Simulation summary

compound; space group; case; theory; remark; result
Ba2SrTi3O9; P3m1; -2% uniaxial strain parallel to [1-100]; MACE-MPA-0+D3(BJ) (machine-learned potential); -; "strain energy 3.757 meV/atom; σ_uniaxial (tensile > 0) -5.030 GPa"
InAlB2Sb4; Cm; -3% biaxial strain in the (001) plane, other dimensions held; DFT (PBEsol); doubtful; strain energy 23.41 meV/atom
Ni8GeSi7; Cm; -1.6% biaxial strain parallel to (001); GFN1-xTB (tight binding); doubtful: it relaxed to a cell whose proportions differ from the given one's by over 8%; "strain energy 0.936 meV/atom; mean in-plane stress σ∥ (positive = tensile) -1.219 GPa"
PbSnO2; -; sheet, -1.5% uniaxial strain along a shortest lattice vector; DFT (PBEsol); -; "strain energy -0.071 meV/atom; uniaxial stress as force per unit width (positive for tension) 0.033 N/m"
SnSiO4; C2; under uniaxial strain of +1.5% in the [010] direction, other dimensions fixed; MACE-MPA-0 (machine-learned potential); -; "strain energy 0.630 meV/atom; σ_uniaxial (tensile > 0) 0.719 GPa"
ScPb2TaO6; Pmm2; +1% biaxial strain in the (001) plane; MACE-MPA-0 (machine-learned potential); -; "strain energy 1.949 meV/atom; mean in-plane stress σ∥ (positive = tensile) 2.203 GPa"
ScAu2FeO4; C2/m; +0.5% biaxial strain parallel to (001); SevenNet-0 (machine-learned potential); -; "strain energy 0.379 meV/atom; mean in-plane stress σ∥ (positive = tensile) 0.884 GPa"
ZrTi3Ge4Si4; C2; +1% uniaxial strain parallel to [001]; PET-MAD-S 1.6 (machine-learned potential); -; "strain energy 1.151 meV/atom; σ_uniaxial (tensile > 0) 2.380 GPa"
coloradoite (HgTe); -; under uniaxial strain of +1.6% in the [110] direction, other dimensions fixed; Stillinger-Weber (force field); -; "strain energy 1.682 meV/atom; σ_uniaxial (tensile > 0) 0.987 GPa"
BaSrO2; R-3m; -3.6% biaxial strain parallel to (11-20); PET-OMat-S (machine-learned potential); -; "strain energy 25.25 meV/atom; mean in-plane stress σ∥ (positive = tensile) -5.869 GPa"
AlBNP; P-6m2; under biaxial strain of -2.4% in the (0001) plane, other dimensions fixed; PBE+D3(BJ); -; "strain energy 32.69 meV/atom; mean in-plane stress σ∥ (positive = tensile) -16.40 GPa"
beta-TaNO; -; +1.6% biaxial strain parallel to (010); DFT-LDA; -; "strain energy 8.364 meV/atom; mean in-plane stress σ∥ (positive = tensile) 8.226 GPa"
γ-Ag5Zn8; -; +3% uniaxial strain parallel to [111]; CHGNet 0.3.0 (machine-learned potential); -; "strain energy 1.528 meV/atom; σ_uniaxial (tensile > 0) 0.946 GPa"
MoB2; P63/mmc; +2.25% uniaxial strain parallel to [1-100]; PET-MAD-S 1.6 (machine-learned potential); -; "strain energy 6.514 meV/atom; σ_uniaxial (tensile > 0) 10.00 GPa"
In3SbP2; I-4m2; under biaxial strain of -1.5% in the (110) plane, other dimensions fixed; DFT-LDA; doubtful: it includes the strain energy of another functional's geometry; strain energy -16.43 meV/atom
CdZn3O4; Cm; +3.6% biaxial strain in the (001) plane; PBEsol+D3; -; "strain energy 11.56 meV/atom; mean in-plane stress σ∥ (positive = tensile) 3.987 GPa"
RbAgO; I4/mmm; -0.5% biaxial strain in the (001) plane; DFT (PBEsol); -; "strain energy 0.291 meV/atom; mean in-plane stress σ∥ (positive = tensile) -0.326 GPa"
ceria (CeO2); Fm-3m; shear strain of +3% between the [110] and [001] directions; r2SCAN meta-GGA; -; "strain energy 2.122 meV/atom; shear stress 1.677 GPa"
In5Te3S2; I4/mmm; -3% uniaxial strain parallel to [100]; PET-MAD-S 1.6 (machine-learned potential); -; "strain energy 4.320 meV/atom; σ_uniaxial (tensile > 0) -1.671 GPa"
SiCO4; P2; -2.4% biaxial strain parallel to (010); CHGNet 0.3.0 (machine-learned potential); -; "strain energy 7.494 meV/atom; mean in-plane stress σ∥ (positive = tensile) -4.882 GPa"
Sr4Bi3; I-43d; shear strain of +2.4% between the [110] and [001] directions; PET-OMAD-S (machine-learned potential); -; "strain energy 0.717 meV/atom; shear stress 0.266 GPa"
HfTiS4; I-4m2; +1% biaxial strain parallel to (100); PET-OMat-S (machine-learned potential); -; "strain energy 1.518 meV/atom; mean in-plane stress σ∥ (positive = tensile) 1.069 GPa"
Sc5InN6; C2/m; under biaxial strain of +1% in the (100) plane, other dimensions fixed; WC; -; "strain energy 3.563 meV/atom; mean in-plane stress σ∥ (positive = tensile) 4.870 GPa"
Co4GeSi3; R3; shear strain of +1.12% between the [11-20] and [0001] directions; PET-OMat-S (machine-learned potential); -; "strain energy 0.434 meV/atom; shear stress 1.107 GPa"